Calculated properties

Mg2MnH7 (space group Imm2) | DFT-HSE06 | theoretical minimum direct band gap 3.76 eV
Dy2MnSbO7 (space group Imma) | r2SCAN+U (remark: 4f levels left out) | theoretical minimum direct band gap 0.77 eV
NaPd₂AlO₆ (space group Cm, no. 8) | r2SCAN+rVV10 | theoretical minimum direct band gap 2.43 eV
AgCuBr₂ (space group P4̄m2, no. 115) | DFT-HSE06 | theoretical minimum direct band gap 1.98 eV
lithium cesium sulfate (space group P6₃, no. 173) | r2SCAN0 | theoretical minimum direct band gap 8.47 eV | crystal density 3.48 g cm⁻³ | energy relative to competing phases 9 meV atom⁻¹
La(CN2)Cl (space group P21/m) | DFT-HSE06 | theoretical minimum direct band gap 5.05 eV
Ba₄PbBr₁₀ (space group Immm, no. 71) | DFT-HSE06 | theoretical minimum direct band gap 4.70 eV
CuB2PS6 (space group C2) | HSEsol | theoretical minimum direct band gap 2.24 eV | crystal density 3.17 g cm⁻³ | energy relative to competing phases 69 meV atom⁻¹
potassium strontium sulfate (space group R3̄m, no. 166) | DFT-HSE06 | theoretical minimum direct band gap 8.05 eV
NiTcO₃ (space group R3̄, no. 148) | r2SCAN+U | theoretical minimum direct band gap 1.88 eV
Cs₂NiFeO₄ (space group I4̄, no. 82) | r2SCAN+U | theoretical minimum direct band gap 1.87 eV
α-sodium aluminum hexahydride | DFT-HSE06 | theoretical minimum direct band gap 4.01 eV